{"compound": "wurtzite GaN", "space_group": "P6_3mc", "system": "native N interstitial neighboring an Al-on-Ga substitution, charge 0, spin 1/2, about C1 symmetry, nucleus: Ga with 4 N at 1.91 to 1.95 Å, 5.38 Å from the atom with the most spin", "method": "HSE06", "C_Q(⁶⁹Ga) [MHz]": 6.41, "quadrupolar asymmetry parameter η_Q": 0.05, "net spin within the atom's Voronoi cell [electrons]": 0.002, "integrated p spin density inside the atomic PAW sphere [electrons]": 0.001, "d contribution to the site's PAW-sphere spin magnetisation [electrons]": 0.001}